Calculated properties

compound & symmetry & system & functional & result \\
\hline
IrLaCa2 & No. 62 & (010) facet, 4.8 Å slab & DFT-r2SCAN & surface energy 0.59 J/m2 \\
NaO3 & Imm2 & (010) surface, 10.8 Å film & DFT-PBEsol & surface energy 0.50 J/m2 \\
Cd3AlTi12P2 & No. 174 & - & PET-OMat-S (machine-learned potential) & energy of formation -0.36 eV/atom \\
Sn3Se2S4 & Cm & - & HSE06+D3(BJ) & theoretical band gap 1.55 eV \\